Computed values

Crystal & Case & Theory & Remark & Average ICOHP of the F-Si bonds for added F coordinated to 1 Si [eV] & Mean F-Si bond order (ICOBI) for added F bonded to 1 Si \\
\hline
4H-SiC(0001), with one H on each top Si atom, after adsorbing 3.1 HF per nm² & cell area 0.98 nm² & r²SCAN+rVV10 & a rebuilt layer, which a real surface needn't reach; from a provisional projection; on the hexagonally stacked one of this polytype's two terraces & -8.57 & 0.65 \\
bare buckled-dimer Si(100), p(2×2) cell, following fluorine adsorption to 16.9 × 10¹⁴ cm⁻² & cell area 1.18 nm² & r²SCAN+rVV10 & a rebuilt layer, which a real surface needn't reach; from a provisional projection & -8.68 & 0.68 \\
Si$_{3}$N$_{4}$(10$\bar{1}$0) (β phase, clean surface + 0.8 adsorbed HF per nm²) & cell area 1.32 nm² & r²SCAN+rVV10 & a rebuilt layer, which a real surface needn't reach; from a provisional projection & -8.88 & 0.67 \\
rearranged configuration of F-bearing a-SiO$_{2}$ after F-for-O substitution (1.4 O nm⁻², 2 F per O) & cell area 1.45 nm² & r²SCAN+rVV10 & from a provisional projection; one patch of a glass that a learned potential made & -9.11 & 0.68 \\